Si0.5Ge0.5(100)-(2×1), with one H on each dimer atom, O atom (in O2; bonded to O, and to Si of the surface) of reacted O3 (split into O (on Si) and O2 (on Ge and Si)), coverage 0.82 per nm² | PBEsol ΔSCF on r2SCAN+rVV10 geometries (remark: one random arrangement of the alloy; other products may be lower; less sure, as electrons probably drifted into a level that the hole pulls down) | core-level O 1s binding energy (from the vacuum level of the adsorbate-free surface, calibrated to one measured line): 537.08 eV
3C-silicon carbide, V_Si, 3C polytype, charge -1, spin 3/2, about Td symmetry, nucleus: Si with 4 C at 1.89 Å, 3.46 Å from the atom with the most spin, mean of 12 alike | HSE06 (remark: the isotropic part lacks core polarization) | isotropic ²⁹Si hyperfine coupling a: 0.41 MHz | axial ²⁹Si hyperfine coupling b (A∥ = a + 2b): -0.15 MHz
gaseous Rh(NH2)(chd), name: amido(1,3-cyclohexadiene)rhodium | ωB97X-D3(BJ) | Hirshfeld charge on the Rh atom: 0.31 e | Hirshfeld charge on the amido ligand: -0.22 e | Hirshfeld charge on the 1,3-cyclohexadiene ligand: -0.09 e
S* on hcp Ru(0001), one adsorbate per cell, periodic surface cell of 101 Å² | PBEsol + Boltzmann transport (remark: the same calculation in r2SCAN missed its lab check) | diffuseness 1 - p of electron scattering (share of drift momentum lost, 0 if specular): 0.372 | added resistivity times thickness per surface of a thick film: 2.67 μΩ cm nm | diffuse-scattering cross-section per defect: 34.2 Å² | rise in resistivity times thickness over the clean surface's, scaled to one defect per nm²: 2.46 μΩ cm nm
dissociation of adsorbed SiCl₄ into adsorbed SiCl₃ and Cl on Ni/Si-terminated NiSi(111) at a preadsorbed Si coverage of 2.6 nm⁻², surface cell area 1.16 nm² | r2SCAN+rVV10//rev-vdW-DF2 (remark: the same calculation in rev-vdW-DF2 missed its lab check on clean surfaces' barriers; it binds differently on the clean surface) | energy of the transition state less that on the clean surface, both relative to the gas: 0.16 eV
gas-phase dissociative electron attachment e⁻ + TeH(NHMe) → Te(NHMe) + H⁻ | PBE0-D3(BJ)//ωB97X-D3(BJ) (remark: not checked against measurements) | thermochemical threshold energy at 0 K: 1.88 eV
IGZO (space group P2/m), Li_Zn, Ga and Zn ordered in rows, charge +1, spin 1, about C1 symmetry, nucleus: Ga with 4 O at 1.84 to 1.87 Å, 2.66 Å from the atom with the most spin | DD-PBE0 on HSE06 geometries | quadrupole coupling eQVzz/h of ⁶⁹Ga: 8.29 MHz | net spin on the atom (in its Voronoi cell): -0.004 electrons
amorphous In-Ga-Zn oxide (In:Ga:Zn = 4:2:3), O atom (bonded to 1 In, 1 Ga and 2 Zn; 2.63 Å from the defect) at interstitial H (charge +1; as a hydroxyl; nearest metals Ga at 2.5 Å, In at 2.5 Å, In at 2.6 Å, Ga at 2.7 Å and In at 2.8 Å) | r2SCAN (remark: such values missed their lab check; a learned potential made the glass) | quadrupole coupling C_Q of ¹⁷O: 1.48 MHz | field-gradient asymmetry η: 0.63
Ge dangling-bond defect of the Ge_2O≡Ge type near the interface of GeO₂ on Ge(001), 0.9 Å into the Ge from interface 1, total charge 0, reaction: Ge-H → bare Ge + H on a nearby anion | HISS + transition-state theory with a kT/h prefactor (remark: one path at one site in one model; not checked against measurements) | log10 of the zero-point-corrected forward rate per second (at 125 °C): 1.2 | log10 of the zero-point-corrected forward rate per second (at 400 °C): 6.2
ordered In₀.₁₂₅Al₀.₈₇₅N (space group Cm), P_N, atomically ordered alloy, substitution at the 2a Wyckoff site, 4 neighbouring Al atoms, average site–Al distance 1.94 Å | r2SCAN (remark: this charge state isn't settled) | local moment on the P atom (charge +3, in its PAW sphere): 0.24 μB | local moment on the P atom (charge +1, in its PAW sphere): 0.28 μB
CaCu₂Si₂ (space group I4/mmm), monocrystalline, zero surface specularity, mean over crystallographic orientations | RPBE + a Boltzmann size-effect model (remark: not checked against measurements; its bulk resistivity comes from a calculation that missed its lab check) | thin-film resistivity at 295 K (5 nm thick): 21.3 μΩ cm | thin-film resistivity at 295 K (10 nm thick): 15.5 μΩ cm | thin-film resistivity at 295 K (20 nm thick): 12.4 μΩ cm | thin-film resistivity at 295 K (50 nm thick): 10.5 μΩ cm
zinc iodide (space group I4₁/acd) | optB88-vdW//rev-vdW-DF2 (remark: not checked against measurements) | formation energy (from solid Zn and I₂ gas): -0.91 eV per atom
gaseous SiCl3I⁺, doublet, cation of: trichloroiodosilane | ωB97X-D3(BJ) | Hirshfeld charge on the Si atom: 0.37 e | least positive Hirshfeld charge on one Cl atom: 0.03 e | most positive Hirshfeld charge on one Cl atom: 0.04 e | Hirshfeld charge on the I atom: 0.54 e | Hirshfeld spin population on the Si atom: 0.01 | lowest Hirshfeld spin population on one Cl atom: 0.00
Zr₄Al₃ (space group P6/mmm), no deviation from stoichiometry | PBEsol + transition-state theory with r2SCAN vibrations (remark: the same calculation in r2SCAN missed its lab check on diffusion in compounds; leaves out a mechanism that could be faster; a lower path may exist) | Arrhenius activation energy at 300 °C of the net-transport (not tracer) diffusivity of Zr (along c): 2.51 eV | log10 of the net-transport (not tracer) diffusivity of Zr in cm²/s at 100 °C (along c): -35.6 | log10 of the net-transport (not tracer) diffusivity of Zr in cm²/s at 300 °C (along c): -23.7 | log10 of the net-transport (not tracer) diffusivity of Zr in cm²/s at 400 °C (along c): -20.5
F atom loss from gaseous FSO₃H to form SO₂(OH), parent molecule: fluorosulfonic acid | r2SCAN-D4//ωB97X-D3(BJ) (remark: not checked against measurements) | bond dissociation energy at 0 K: 4.40 eV
OH-terminated amorphous Al₂O₃ (7.2 OH nm⁻²), tetrakis(dimethylamido)hafnium adsorbed on a full inhibitor layer of acetic acid (bound by AcOH + OH* → C2H3O2* + H2O; 5.4 per nm²), 1.11 nm² supercell | r2SCAN+rVV10 (remark: one patch of a glass that a learned potential made; the reference layer relaxed to a lower form; the slab has a lower form) | shortest distance from the molecule's Hf to an inhibitor's O: 2.37 Å | height of the precursor's Hf above the undisturbed layer's top heavy atom: 1.6 Å | net Bader charge of the adsorbed molecule: 0.02 e